DFT results

LDA gives IrPTe(010) surface (space group Pmn2$_1$) (4.9 Å slab) (remark: doubtful) a work function of 4.80 eV.